Calculated properties

Q: What does r2SCAN+rVV10//rev-vdW-DF2 give for the elementary step CH₄* → CH₃* + H* on CoAl(110) (Al/Co termination, Al(CH₃) precoverage 6.6 nm⁻²) (simulation cell of 0.91 nm² in the surface plane) (remark: the same calculation in rev-vdW-DF2 missed its lab check on clean surfaces' barriers; the barrier may be too high, as the path starts above the reactants' lowest state; the slab's lower magnetic state isn't used)?
A: The forward activation barrier from the adsorbed reactant is 1.09 eV, the ETS relative to the gas-phase reactant is 0.99 eV and the transition-state destabilisation relative to the clean surface, both energies referenced to the gas (positive = less stable) is 0.60 eV.

Q: What does optB88-vdW//rev-vdW-DF2 give for the HfSi(210) surface reaction CH₃I* → CH₃* + I* (Si-terminated slab, cell edges b < c < a) (remark: the same calculation in rev-vdW-DF2 missed its lab check)?
A: The forward activation barrier from the adsorbed reactant is 0.58 eV and the ETS relative to the gas-phase reactant is -0.45 eV.

Task: estimate the RPBE//rev-vdW-DF2 result for PH₂(a) → PH(a) + H(a) on the Si-terminated (110) face of Mo₅Si₃ (remark: the barrier may be too low, as DFT didn't follow the whole path).
Answer: forward activation barrier from the adsorbed reactant 1.04 eV

Q: What does optB88-vdW//rev-vdW-DF2 give for SiHOC(CH₃)(CHC(CH₃)(O))* → acac* + SiH* on Ir(100) (acac: acetylacetonate) (remark: the same calculation in rev-vdW-DF2 missed its lab check)?
A: The forward activation barrier from the adsorbed reactant is 0.31 eV.

Task: estimate the rev-vdW-DF2 result for the reaction Zr(CH3O)(MeCp)2(CH3)* → Zr(cyclo[C(CH2)CHCHCHCH])(CH3O)(MeCp)(CH3)* + H* on Si-terminated ZrSi2(021) (axes c < a < b) (remark: this method missed its lab check).
Answer: forward activation barrier from the adsorbed reactant 1.41 eV and ETS relative to the gas-phase reactant -0.01 eV

Q: What does r2SCAN+rVV10//rev-vdW-DF2 give for the reaction SiH2Cl2* → SiH2Cl* + Cl* on Si-terminated NbSi2(10-12) precovered with 6.5 Br per nm² (1.53 nm² cell) (remark: the same calculation in rev-vdW-DF2 missed its lab check on clean surfaces' barriers; the surface itself rearranges; an adsorbed state may be short-lived; the layer rearranges into a higher form than its reference, and a lower one may exist; only an estimate, as no saddle converged)?
A: The forward activation barrier from the adsorbed reactant is 1.38 eV.

Task: estimate the optB88-vdW//rev-vdW-DF2 result for the reaction Ni(iPr-dad)2* → Ni(iPr-dad)* + iPr-dad* on Al/Ni-terminated NiAl(110) precovered with 4.9 C2H5 per nm² (1.64 nm² cell, iPr-dad: 1,4-diisopropyl-1,4-diazabutadiene) (remark: the same calculation in rev-vdW-DF2 missed its lab check on clean surfaces' barriers; a lower path may have been missed).
Answer: forward activation barrier from the adsorbed reactant 2.37 eV and ETS relative to the gas-phase reactant 1.21 eV

Q: What does optB88-vdW//rev-vdW-DF2 give for the reaction Ti(N(CH3)2)2Cl* → Ti(N(CH3)2)Cl* + N(CH3)2* on Si/Ti-terminated C54-TiSi2(131) (axes a < b < c) (remark: the same calculation in rev-vdW-DF2 missed its lab check)?
A: The forward activation barrier from the adsorbed reactant is 1.09 eV.

Q: What does optB88-vdW//rev-vdW-DF2 give for H₂O(a) → OH(a) + H(a) on the Al-terminated (10-11) face of Ni₂Al₃ (remark: the same calculation in rev-vdW-DF2 missed its lab check)?
A: The forward activation barrier from the adsorbed reactant is 0.22 eV and the ETS relative to the gas-phase reactant is -0.51 eV.

Task: estimate the RPBE//rev-vdW-DF2 result for the reaction Co(acac)2* → Co(acac)* + acac* on Co/Si-terminated CoSi(100) precovered with 14.1 Si per nm² (1.56 nm² cell, acac: acetylacetonate) (remark: the surface itself rearranges; an adsorbed state may be short-lived; DFT didn't follow the whole path; the reactant is unbound in this method, so this means little).
Answer: forward activation barrier from the adsorbed reactant 0.52 eV

Task: estimate the rev-vdW-DF2 result for the reaction Ru(CH2CHCHCH2)(PhEt)* → Ru(CH2CHCCH2)(PhEt)* + H* on Ru(10-15) precovered with 5.9 CO per nm² (1.69 nm² cell, PhEt: ethylbenzene) (remark: this method missed its lab check on clean surfaces' barriers; an adsorbed state may be short-lived).
Answer: forward activation barrier from the adsorbed reactant 0.68 eV

Task: estimate the r2SCAN+rVV10//rev-vdW-DF2 result for the step CH₃OH* → CH₃* + OH* on the (110) surface of molybdenum precovered with 1.7 PhEt per nm² (1.75 nm² cell, PhEt: ethylbenzene) (remark: the same calculation in rev-vdW-DF2 missed its lab check on clean surfaces' barriers; the search may have missed a lower arrangement of the layer).
Answer: forward activation barrier from the adsorbed reactant 1.04 eV, reverse activation barrier from the separately adsorbed products 3.20 eV and ETS relative to the gas-phase reactant 0.33 eV

Q: What does rev-vdW-DF2 give for the reaction Co(Me-amd)2* → Co(CH3NC(CH2)NCH3)(Me-amd)* + H* on Si-terminated CoSi2(111) precovered with 8.1 Cl per nm² (1.49 nm² cell, Me-amd: N,N'-dimethylacetamidinate) (remark: this method missed its lab check on clean surfaces' barriers; the surface itself rearranges; includes a transfer of charge that depends on the cell, and is probably overstated)?
A: The forward activation barrier from the adsorbed reactant is 2.52 eV.

Q: What does RPBE//rev-vdW-DF2 give for CF₂O(ads) → CF₂(ads) + O(ads) on the Pt(111) surface (remark: the reactant is unbound in this method, so this means little)?
A: The forward activation barrier from the adsorbed reactant is 1.98 eV.

Q: What does optB88-vdW//rev-vdW-DF2 give for cleavage of SiH₄* into SiH₃* and H* on CsCl-structured RuSi(110) with Ru/Si termination and 14.4 preadsorbed Si per nm² (simulation cell of 0.97 nm² in the surface plane) (remark: the same calculation in rev-vdW-DF2 missed its lab check on clean surfaces' barriers; the surface itself rearranges)?
A: The forward activation barrier from the adsorbed reactant is 0.92 eV, the reverse activation barrier from the separately adsorbed products is 1.48 eV and the ETS relative to the gas-phase reactant is 0.65 eV.

Task: estimate the rev-vdW-DF2 result for the reaction TaH2(NH3)Cp2* → TaH2Cp2* + NH3* on N-terminated ε-TaN(10-11) (remark: this method missed its lab check; an adsorbate's ring lies on the surface, and has nearly left its metal).
Answer: forward activation barrier from the adsorbed reactant 0.71 eV